formula, case, method, remark, electric quadrupole coupling constant C_Q of the O-17 nucleus [MHz], EFG asymmetry parameter η
amorphous InGaZnO4 (a-InGaZnO4), "O atom (bonded to 2 In, 1 Ga and 1 Zn; 2.94 Å from the defect) at interstitial H (charge -1; as a hydroxyl; nearest metals Zn at 2.4 Å, Zn at 2.6 Å, In at 2.8 Å, In at 2.8 Å and In at 2.9 Å)", DFT-r2SCAN, "such values missed their lab check; a learned potential made the glass; it may ionize in a larger cell; metals trap two of the electrons, and in HSE06 such forms are almost never as stable as charge +1", 1.73, 0.49